First-principles data

Q: What does DFT (r2SCAN) give for a Zn atom (bonded to 4 O; 2.65 Å from the defect) at interstitial H (charge +1; as a hydroxyl; nearest metals Ga at 2.5 Å, Zn at 2.7 Å, Zn at 2.7 Å, In at 2.8 Å and Zn at 2.8 Å) in a-InGaZnO4 (cooling rate 3 K/ps) (remark: such values missed their lab check; a learned potential made the glass)?
A: The C_Q(⁶⁷Zn) is -24.1 MHz and the asymmetry parameter η of the electric field gradient tensor is 0.27.